Simulation summary

crystal  space group  case  functional  remark  result
Ge2Bi2Te5  Cm  -2% uniaxial strain along [010]  DFT-PBEsol  -  strain energy per atom 5.263 meV/atom; uniaxial tensile stress (negative in compression) -2.698 GPa
lithium aluminum disulfide (LiAlS2)  P3m1, trigonal  +3% biaxial strain parallel to (0001), zero out-of-plane strain  PET-OMat-S (machine-learned potential)  -  strain energy per atom 12.94 meV/atom; mean in-plane stress σ∥ (positive = tensile) 3.268 GPa
HgCd4S5  I-4m2, tetragonal  strained +3% in shear between [100] and [001]  Stillinger-Weber (force field)  -  strain energy per atom 2.966 meV/atom; shearing stress 1.270 GPa
AlInSb2  P-4m2, tetragonal  -  DFT-PBE  -  theoretical band gap 0.52 eV
In4Al4Sb5As3  P3m1, trigonal  -  DFT (LDA)  -  V/N 29.0 Å³/atom
PbMgCSe  R3m, rhombohedral  -  MACE-MPA-0 (machine-learned potential)  -  ΔEf 0.50 eV/atom
PbMoS4  Cmmm, orthorhombic  -  PET-OMAD-S (machine-learned potential)  without LO-TO splitting  highest phonon wavenumber at q = 0 (without LO–TO splitting) 357 cm⁻¹
Al2CuRuNi2  P-4m2, tetragonal  -  DFT-PBEsol  -  density of states N(E) averaged over approximately EF ± 0.2 eV 0.841 states/eV per atom